Calculated properties

| Crystal | Space group | lab value | Theory | Result |
|---|---|---|---|---|
| F6 Mg1 Ni1 | P312 | - | r2SCAN+U | density 3.87 g/cm³ |
| elpasolite-type K₂NaGaF₆ | Fm-3m | - | r2SCAN+rVV10 | density 3.48 g/cm³; energy above competing phases -49 meV/atom; cohesive energy 4.27 eV/atom |
| Ag1 Br1 Hg1 S1 | Pmma | Ag1 Br1 Hg1 S1 (orthorhombic): density = 6.59 g/cm³ (X-ray density) | r2SCAN+rVV10 | density 6.70 g/cm³; cohesive energy 2.47 eV/atom |
| S phase (MgCuAl₂) | - | - | r2SCAN | density 3.62 g/cm³; energy above competing phases -31 meV/atom; states at Fermi level 0.27 per eV per atom |
| Ag1 Mo1 Zn8 | P-3m1 | - | r2SCAN | density 8.31 g/cm³; energy above competing phases 59 meV/atom; cohesive energy 2.02 eV/atom; states at Fermi level 0.32 per eV per atom |
| O5 Pb1 Sr4 | I4/m | - | r2SCAN | density 6.14 g/cm³; energy above competing phases 21 meV/atom; cohesive energy 5.03 eV/atom |
| MgAl3B2 | P3m1 | - | r2SCAN | density 2.66 g/cm³; energy above competing phases 49 meV/atom; cohesive energy 4.19 eV/atom; states at Fermi level 0.30 per eV per atom |
| Cs1 F2 I1 | P4/mmm | - | r2SCAN+rVV10 | density 4.42 g/cm³; cohesive energy 3.00 eV/atom |
| Na2BH4 | P3m1 | - | r2SCAN | density 0.98 g/cm³; cohesive energy 2.79 eV/atom; states at Fermi level 0.109 per eV per atom |
| As5 Ge5 K1 P2 | Pmc2₁ | - | r2SCAN+rVV10 | density 3.84 g/cm³; cohesive energy 3.50 eV/atom |
| P1 S2 Se1 Sn1 | Pc | - | r2SCAN+rVV10 | density 4.01 g/cm³; energy above competing phases 9 meV/atom; cohesive energy 3.55 eV/atom |
| tetragonal BiOCl | P4/nmm | density = 7.72 g/cm³ (288 K) | r2SCAN+D4 | density 7.70 g/cm³; energy above competing phases -112 meV/atom |